Simulation summary

Nb3TaTi4 in P4/mmm was studied in DFT-PBEsol, where its incompressibility equals 149 GPa. monoclinic Ti2CoSb in P21/m, #11 (lattice parameters set to Zr2CoSb values) was studied in DFT-PBEsol, where its incompressibility equals 52 GPa. Within MACE-MPA-0 (machine-learned potential), rhombohedral Lu2SiSe in R-3m, #166 is found to have an incompressibility of 72 GPa. tetragonal Cs2SrF4 in I4/mmm, #139 was studied in DFT-PBEsol, where its incompressibility equals 33 GPa. TiAgAl in P63/mmc was studied in DFT-PBEsol, where its incompressibility equals 123 GPa. Within SevenNet-0 (machine-learned potential), cubic TiRhCoZn in F-43m, #216 is found to have an incompressibility of 174 GPa. tetragonal Ti4CoAg3 in P4/mmm, #123 was studied in DFT (r2SCAN), where its incompressibility equals 121 GPa. tetragonal Ta2Co in I4/mcm, #140 was studied in EAM (force field), where its incompressibility equals 161 GPa. NbAu in P4/mmm was studied in DFT-PBEsol, where its incompressibility equals 199 GPa. Mn5Si2Al in I4/mmm was studied in DFT-PBEsol, where its incompressibility equals 203 GPa. Within DFT-PBEsol, Ta2Zn in Fmmm is found to have an incompressibility of 173 GPa. Within PET-MAD-S 1.6 (machine-learned potential), rhombohedral Zr2WTi2C5 in R-3m, #166 (R-3m chemical order, 25% hetero-pairs) is found to have an incompressibility of 240 GPa. GeSiO4 in Cmmm was studied in hybrid DFT (HSE06), where its incompressibility equals 285 GPa. Within PET-OMat-S (machine-learned potential), Nb4TiC5 in R-3m is found to have an incompressibility of 278 GPa. Within PET-OMat-S (machine-learned potential), monoclinic Cs2CaPb2Te4 in C2/m, #12 is found to have an incompressibility of 14 GPa. Within PET-OMAD-S (machine-learned potential), tetragonal SrPbTe2 in P4/mmm, #123 (lattice parameters set to CaPbTe2 values) is found to have an incompressibility of 53 GPa. tetragonal Sr3Sc2O5Te in P4/mmm, #123 was studied in SevenNet-l3i5 (machine-learned potential), where its incompressibility equals 80 GPa. trigonal La2Y3LuO9 in P3m1, #156 was studied in SevenNet-0 (machine-learned potential), where its incompressibility equals 129 GPa. Within DFT (r2SCAN), rhombohedral CoSnF6 in R-3, #148 is found to have an incompressibility of 29 GPa. Within PET-OMAD-S (machine-learned potential), SrYAuSe3 in Cmcm is found to have an incompressibility of 50 GPa. Within DFT (LDA), tetragonal K2Mg2SbBi in P4mm, #99 is found to have an incompressibility of 27 GPa. monoclinic Sc2Fe7 in C2/m, #12 was studied in PET-OMat-S (machine-learned potential), where its incompressibility equals 104 GPa. trigonal La2Au6Tl in P-3m1, #164 was studied in DFT-PBEsol, where its incompressibility equals 98 GPa. Within Stillinger-Weber (force field), tetragonal CdHg2ZnTe4 in I-4, #82 is found to have an incompressibility of 45 GPa.